Simulation summary

KZnP in P63/mmc / full matrix elements in PBEsol, on HSE06's bands / full-matrix-element electron mobility: 410 cm² V⁻¹ s⁻¹
AlSiP in R3m / full matrix elements in PBEsol, on HSE06's bands / full-matrix-element electron mobility: 230 cm² V⁻¹ s⁻¹
AgCd2InS4 in I-42m, tetragonal / full matrix elements in PBEsol, on HSE06's bands / full-matrix-element electron mobility: 530 cm² V⁻¹ s⁻¹
Cs2RbErO3 in C2/m, monoclinic / full matrix elements in PBEsol, on HSE06's bands / full-matrix-element electron mobility: 27 cm² V⁻¹ s⁻¹
SrTiN2 in P4/nmm, tetragonal / full matrix elements in PBEsol, on HSE06's bands / full-matrix-element electron mobility: 180 cm² V⁻¹ s⁻¹
CdAs2O6 in P-31m, trigonal / full matrix elements in PBEsol, on HSE06's bands / full-matrix-element electron mobility: 160 cm² V⁻¹ s⁻¹
Mg2CdZnS4 in I-42m, tetragonal / full matrix elements in PBEsol, on HSE06's bands / full-matrix-element electron mobility: 270 cm² V⁻¹ s⁻¹
chalcopyrite AgAlTe2 / full matrix elements in PBEsol, on HSE06's bands / full-matrix-element electron mobility: 1200 cm² V⁻¹ s⁻¹ / full-matrix-element hole mobility: 190 cm² V⁻¹ s⁻¹
Cu2InAlS4 in I-4, tetragonal / full matrix elements in PBEsol, on HSE06's bands / full-matrix-element electron mobility: 580 cm² V⁻¹ s⁻¹
monoclinic Cu2SiS3 / full matrix elements in PBEsol, on HSE06's bands / full-matrix-element electron mobility: 560 cm² V⁻¹ s⁻¹
WS2 in R3m, rhombohedral / full matrix elements in PBEsol, on HSE06's bands / full-matrix-element electron mobility: 1400 cm² V⁻¹ s⁻¹ / full-matrix-element hole mobility: 810 cm² V⁻¹ s⁻¹
Ag2SiSe3 in Cc, monoclinic / full matrix elements in PBEsol, on HSE06's bands / full-matrix-element electron mobility: 340 cm² V⁻¹ s⁻¹